Computed values

We ran transition-state theory on rev-vdW-DF2//r2SCAN+rVV10 on the reaction [C4H9O3P]H* + HfCp(NMe2)3 → [C4H9O3P]Hf(C5H5)(NMe2)2* + HNMe2 (HfCp(NMe2)3 = (cyclopentadienyl)tris(dimethylamido)hafnium) at a full inhibitor layer of butylphosphonic acid (bound by BuPO3H2 + OH* → PC4H10O3* + H2O; 3.4 per nm²), less one molecule per cell, on amorphous SiO2 with 4.1 OH per 100 Å² of surface (1.45 nm² cell, gas at 10 Pa) (remark: not checked against measurements; an upper limit; one patch of a glass that a learned potential made; the slab has a lower form; with estimated vibrations) and found that its log10 of the probability of reaction per gas-surface collision at 250 °C is 0.0.
When a Ga atom (bonded to 4 O; 3.84 Å from the defect) at an O vacancy holding one H (charge -1; as H on metal; the missing O was bonded to 3 In; nearest metals In at 2.0 Å, In at 2.2 Å, In at 2.3 Å, Ga at 3.2 Å and Zn at 3.6 Å) in low-density a-InGaZnO4 (ρ = 4.75 g/cm³) is calculated with r2SCAN (remark: not checked against measurements; a learned potential made the glass; it may ionize in a larger cell; metals trap two of the electrons, and in HSE06 such forms are almost never as stable as charge +1; without the cell's charged background, about 0.2 eV higher per unit of positive charge; with the core hole its sign may differ), the initial-state Ga 1s core-level binding energy shift relative to the Ga average in the defect-free film is -0.11 eV and the defect-induced initial-state shift in the Ga 1s binding energy of the same atom is 0.12 eV.
We ran rev-vdW-DF2//r2SCAN+rVV10 on trisilylamine adsorbed on hydroxylated monoclinic HfO2(-111), with 2.3 terminal OH and 2.3 bridging OH per nm² (coverage 0.76 per nm², intact) (remark: not checked against measurements) and found that its adsorption energy (negative if bound) is -0.93 eV.